Computed values

Crystal  Case  Functional  Remark  Result
bare C54 TiSi2(001) surface  MoCl5 adsorbed on a full inhibitor layer of (dimethylamino)trimethylsilane (bound by SiMe3(NMe2) → SiC3H9* + C2H6N*; 1.3 per nm²), slab cell with a surface area of 1.57 nm²  transition-state theory on optB88-vdW//r2SCAN+rVV10  not checked against measurements; the slab has a lower form; with estimated vibrations  Ea(molecular desorption, 400 °C) in the Arrhenius rate law 6.38 eV; log10 of the first-order rate constant for molecular desorption in s⁻¹ at 250 °C -42.1; log10 of the first-order rate constant for molecular desorption in s⁻¹ at 400 °C -28.4; log10 of the first-order rate constant for molecular desorption in s⁻¹ at 550 °C -19.7
aniline adsorbed on amorphous Al2O3 with 7.2 F per nm²  coverage 0.90 per nm², intact  r2SCAN+rVV10  one small patch, and a learned potential made the glass; the surface is metastable, as it has a lower form; a bond of the surface opens  energy cost of deforming the surface to its adsorbed geometry 0.62 eV; deformation energy of the adsorbate 0.08 eV; adsorbate-surface interaction energy relative to the deformed fragments -2.70 eV; change in nonlocal dispersion energy on adsorption -0.39 eV
amorphous HfO2 surface with an OH density of 6.7 nm⁻²  reaction [C6H6N]* + HfCp2Cl2 → Cl* + [C6H6N]Hf(C5H5)2Cl (HfCp2Cl2 = dichlorobis(cyclopentadienyl)hafnium) at a full inhibitor layer of aniline (bound by aniline + OH* → C6H6N* + H2O; 4.2 per nm²), less one molecule per cell,, cell footprint 1.19 nm², gas pressure set to 10 Pa  transition-state theory on rev-vdW-DF2//r2SCAN+rVV10  not checked against measurements; one patch of a glass that a learned potential made; with estimated vibrations  Arrhenius activation energy for desorption of the gaseous product at 250 °C 1.11 eV; log10 of the first-order rate constant for desorption of the gaseous product in s⁻¹ at 250 °C 7.2
silica  O primary knock-on atom (PKA), α-quartz type, PKA coordinated by 2 Si, 180-atom supercell, 0 K, recoil direction [-0.78 1 -0.22 -0.16], 89° from the direction to a bonded neighbor, impact parameter 0.8 Å with the O atom 3.5 Å ahead  r2SCAN molecular dynamics  this method missed its lab check in oxides  minimum recoil energy to leave any persistent lattice defect 12.5 eV; Ed (Frenkel defect, not necessarily of the primary knock-on atom) 12.5 eV